formula & symmetry & method & result & experimental value \\
\hline
orthorhombic LaSb2 & Cmce & r2SCAN+rVV10 & Vzz at the La nucleus 4.36 ×10²¹ V/m²; EFG asymmetry (La) 0.56; La NQCC (absolute value) 21.7 MHz; highest zero-field quadrupole resonance frequency of the La nuclei 4.50 MHz & - \\
monoclinic NaUP3O11 & P2_1/c & DFT (r2SCAN) & average Bader volume of Na 9.3 Å³; average Bader volume of U 14.5 Å³; average Bader volume of P 2.9 Å³; average Bader volume of O 17.0 Å³ & - \\
Ag2PbAuCl6 & P-1 & hybrid DFT (HSE06) & largest magnitude of the magnetisation integrated over one Au-centred atomic sphere 0.46 Bohr magnetons; largest magnitude of the magnetisation integrated over one Cl-centred atomic sphere 0.10 Bohr magnetons & - \\
tetragonal Na2CdCoO4 & I-4 & hybrid DFT (HSE06) & computed bandgap 2.50 eV & - \\
monoclinic Mg7Rh3 & C2/m & DFT (r2SCAN) & formation energy from the elements -0.34 eV/atom & - \\
orthorhombic RbMgRhF6 & Imma & DFT (r2SCAN) & Mg NQCC (absolute value) 7.94 MHz; highest zero-field quadrupole resonance frequency of the Mg nuclei 2.38 MHz; Vzz at the Rh nucleus 5.62 ×10²¹ V/m²; EFG asymmetry (Rh) 0.20 & - \\
C8H7N9O8 & P-1 & r2SCAN+rVV10 shifted to the HSE06 gap & photon energy at which the direct absorption coefficient reaches 1 μm⁻¹ 4.01 eV; computed optical absorption onset relative to Eg 0.04 eV; photon energy at which the direct absorption coefficient reaches 10 μm⁻¹ 4.11 eV; coefficient of direct absorption for 589 nm light 0.00 per μm; ideal PCE at 0.5 μm absorber thickness (direct transitions only) 0.0 % & - \\
monoclinic KLiMnBr4 & P2_1/m & r2SCAN+U+rVV10 & energy separation to the next valence band of the same spin 0.33 eV & - \\
orthorhombic Gd3BiO7 & Cmcm & DFT (r2SCAN) & bulk modulus B0 153 GPa & - \\
Hf3RuCu2 & P4/mmm & DFT (r2SCAN) & rigidity modulus 64.0 GPa; Young's modulus E 169 GPa; Poisson's ratio ν 0.32; ρ_calc 12.6 g/cc; K 158 GPa; elastic anisotropy index Aᵁ 0.03 & - \\
cubic Sr2ZrRuO6 & Fm-3m & DFT (r2SCAN) & magnetic moment on the ruthenium atom 1.13 Bohr magnetons; magnetic moment on the oxygen atom 0.08 Bohr magnetons & - \\
CdS & R3m & r2SCAN+rVV10 & B/G ratio 3.95; P-wave velocity VP 4.19 km s⁻¹; transverse sound velocity 1.82 km s⁻¹; average acoustic velocity 2.06 km s⁻¹; characteristic Debye temperature Θ 210 K; minimum lattice thermal conductivity 0.51 W/m·K & CdS (P63mc): longitudinal speed of sound = 4.5 km/s (300 K), transverse speed of sound = 1.8 km/s (300 K); CdS (wurtzite, P63mc): Debye temperature = 219 K (0 K) \\
C12H14I2N2O8 & P-1 & r2SCAN+rVV10 & electron occupation of the 2p subshell per carbon atom 2.9; C 2p-band center vs. VBM (occupied states) -4.09 eV; electron occupation of the 1s subshell per hydrogen atom 0.7; H 1s-band center vs. VBM (occupied states) -4.82 eV; electron occupation of the 2p subshell per oxygen atom 4.9; O 2p-band center vs. VBM (occupied states) -1.38 eV & - \\
monoclinic Na4LiIO6 & C2/m & DFT (r2SCAN) & formation energy from the elements -1.50 eV/atom & - \\
GaSnMoO6 & P42nm & r2SCAN+U & B/G ratio 2.05; P-wave velocity VP 7.68 km s⁻¹; transverse sound velocity 4.18 km s⁻¹; average acoustic velocity 4.66 km s⁻¹; characteristic Debye temperature Θ 623 K; minimum lattice thermal conductivity 1.8 W/m·K & - \\
RbHS2O7 & P21/c & hybrid DFT (HSE06) & computed bandgap 7.48 eV & - \\
rhombohedral SiB6 & R-3m & DFT (r2SCAN) & 400–700 nm absorption cross section per volume of a sphere in water in the small-particle limit 18 μm²/μm³; 700–1350 nm absorption cross section per volume of a sphere in water in the small-particle limit 12 μm²/μm³ & - \\
rhombohedral V3Cr3Si2 & R32 & DFT (r2SCAN) & formation energy from the elements -0.39 eV/atom & - \\
hexagonal NdPdAs & P6_3/mmc & DFT (r2SCAN) & average Bader volume of Nd 19.4 Å³; average Bader volume of Pd 21.4 Å³; average Bader volume of As 23.6 Å³ & - \\
monoclinic La2Ru2Zn3 & C2/m & DFT (r2SCAN) & elastic constant C44 61.5 GPa; elastic constant C55 43.4 GPa; elastic constant C66 28.0 GPa; elastic constant C15 -0.6 GPa; elastic constant C25 6.5 GPa; elastic constant C35 14.6 GPa & - \\
orthorhombic ScMgCo & Cmcm & DFT (r2SCAN) & saturation magnetic polarisation Js 0.16 T; DOS spin polarization at EF 5 % & - \\
orthorhombic YZn6Ga6 & Immm & DFT (r2SCAN) & interband part of Im ε(ω) at a photon energy of 0.5 eV 184; interband part of Im ε(ω) at a photon energy of 0.75 eV 107; interband part of Im ε(ω) at a photon energy of 1 eV 86; interband part of Im ε(ω) at a photon energy of 1.25 eV 72; interband part of Im ε(ω) at a photon energy of 1.5 eV 51; interband part of Im ε(ω) at a photon energy of 2 eV 35 & - \\
orthorhombic CaIn5 & Cmmm & DFT (r2SCAN) & volume 26.1 Å3/atom & - \\
tetragonal MgNi5Ga2 & I4/mmm & DFT (r2SCAN) & density of states at the Fermi level 0.53 per eV per atom & - \\